Computed values

CsAlH2 (space group Cmcm, No. 63) by HSE => computed band gap 1.39 eV